First-principles data

trigonal ZnMgSe₂ (P3m1) by DFT (PBEsol) -> bulk modulus 55 GPa
tetragonal Cd₂SeS (P4̄m2) by PET-OMAD-S (machine-learned potential) -> bulk modulus 55 GPa
trigonal GaCuAg (P3m1) by r2SCAN meta-GGA -> bulk modulus 106 GPa
tetragonal MgLaBN (P4/nmm) by DFT (PBEsol) -> bulk modulus 99 GPa
rock-salt SrS (Fm-3m), at 4 GPa by DFT (PBE) -> bulk modulus 65 GPa [expt.: SrS (Fm-3m) at ambient pressure: bulk modulus 58 GPa]
CsCl-type AgSc by r2SCAN meta-GGA -> bulk modulus 89 GPa
rutile SnO₂, under 3 GPa pressure by DFT (PBEsol) -> bulk modulus 206 GPa [expt.: SnO2 (cassiterite (rutile structure), P42/mnm) at ambient pressure: bulk modulus 212.3 GPa (298 K, adiabatic)]
RuOs3Si4 (Im-3m) by PET-OMAD-S (machine-learned potential) -> bulk modulus 276 GPa